DFT results

glassy As₅Sb₂Te₃ was studied in r2SCAN+rVV10 (remark: a learned potential made the glass; this method failed its lab check; its conductivities tend to be low), where its thermal conductivity at 300 K from Allen-Feldman theory equals 0.158 W/(m·K) and its thermal diffusivity at 300 K equals 0.118 mm²/s. Within r2SCAN+rVV10, glassy In₂₆.₄Si₅.₁W₄.₇O₆₃.₈ (remark: a learned potential made the glass; this method failed its lab check; its conductivities tend to be low) is found to have a thermal conductivity at 300 K from Allen-Feldman theory of 0.663 W/(m·K) and a thermal diffusivity at 300 K of 0.281 mm²/s. glassy Sn₂₂.₇Ga₁₂.₈O₆₄.₅ was studied in r2SCAN+rVV10 (remark: a learned potential made the glass; this method failed its lab check; its conductivities tend to be low), where its thermal conductivity at 300 K from Allen-Feldman theory equals 0.849 W/(m·K) and its thermal diffusivity at 300 K equals 0.340 mm²/s. glassy GaSe (atomic ratio Ga:Se = 28:72) was studied in r2SCAN+rVV10 (remark: a learned potential made the glass; this method failed its lab check; its conductivities tend to be low), where its thermal conductivity at 300 K from Allen-Feldman theory equals 0.171 W/(m·K) and its thermal diffusivity at 300 K equals 0.121 mm²/s. Within r2SCAN+rVV10, glassy In₂₇.₃Hf₁₀.₆O₆₂.₁ (remark: a learned potential made the glass; this method failed its lab check; its conductivities tend to be low) is found to have a thermal conductivity at 300 K from Allen-Feldman theory of 0.824 W/(m·K) and a thermal diffusivity at 300 K of 0.327 mm²/s. Within r2SCAN+rVV10, amorphous Zn71Ge15W14 oxide (remark: a learned potential made the glass; this method failed its lab check; its conductivities tend to be low) is found to have a thermal conductivity at 300 K from Allen-Feldman theory of 0.665 W/(m·K) and a thermal diffusivity at 300 K of 0.262 mm²/s. glassy Zr₂₂Ti₈.₂Ta₂.₆O₆₇.₁ was studied in r2SCAN+rVV10 (remark: a learned potential made the glass; this method failed its lab check; its conductivities tend to be low), where its thermal conductivity at 300 K from Allen-Feldman theory equals 1.04 W/(m·K) and its thermal diffusivity at 300 K equals 0.406 mm²/s. Within r2SCAN+rVV10, amorphous Si11Se89 (remark: a learned potential made the glass; this method failed its lab check; its conductivities tend to be low) is found to have a thermal conductivity at 300 K from Allen-Feldman theory of 0.127 W/(m·K) and a thermal diffusivity at 300 K of 0.101 mm²/s. glassy Zr–Y–Si–O–N (25.9 at.% Zr, 10.1 at.% Y, 2.7 at.% Si, 39.2 at.% O and 22.1 at.% N) was studied in r2SCAN+rVV10 (remark: a learned potential made the glass; this method failed its lab check; its conductivities tend to be low), where its thermal conductivity at 300 K from Allen-Feldman theory equals 0.945 W/(m·K) and its thermal diffusivity at 300 K equals 0.401 mm²/s. amorphous Hf80Y11Ti9 oxide was studied in r2SCAN+rVV10 (remark: a learned potential made the glass; this method failed its lab check; its conductivities tend to be low), where its thermal conductivity at 300 K from Allen-Feldman theory equals 0.845 W/(m·K) and its thermal diffusivity at 300 K equals 0.333 mm²/s. glassy GeTeSe (atomic ratio Ge:Te:Se = 25:37:38) was studied in r2SCAN+rVV10 (remark: a learned potential made the glass; this method failed its lab check; its conductivities tend to be low), where its thermal conductivity at 300 K from Allen-Feldman theory equals 0.122 W/(m·K) and its thermal diffusivity at 300 K equals 0.102 mm²/s. Within r2SCAN+rVV10, glassy Al–Si–O–N (30.4 at.% Al, 11.8 at.% Si, 34.6 at.% O and 23.1 at.% N) (remark: a learned potential made the glass; this method failed its lab check; its conductivities tend to be low) is found to have a thermal conductivity at 300 K from Allen-Feldman theory of 1.42 W/(m·K) and a thermal diffusivity at 300 K of 0.613 mm²/s.